Simulation summary

r2SCAN run on ordered Ba0.25Sr0.75TiO3 [I4mm] finished: NLO coefficient d_powder = 9.71 pm/V, maximum second-order NLO coefficient d for co-polarized fundamental and SH waves = 13.3 pm/V, Miller's delta = 0.105 pm/V
r2SCAN+rVV10 and r2SCAN run on La3CuSiSe7 [P63] finished: elastic stiffness constant C11 = 103 GPa, elastic stiffness constant C12 = 35.0 GPa, elastic stiffness constant C13 = 41.4 GPa, elastic stiffness constant C33 = 94.2 GPa, elastic stiffness constant C44 = 31.2 GPa
r2SCAN run on CaLa2O4 [Pnma] (remark: has imaginary modes; without LO-TO splitting) finished: highest Γ-point phonon frequency = 565 cm-1
HSE06 + spin-orbit coupling run on AgCuZnSnSe4 [I-4], electrons finished: peak relaxation-time-normalized power factor at 300 K with S at least 100 μV K⁻¹ in absolute value = 1.2 ×10¹⁰ W/(m K² s), peak relaxation-time-normalized power factor at 600 K with S at least 100 μV K⁻¹ in absolute value = 3.4 ×10¹⁰ W/(m K² s)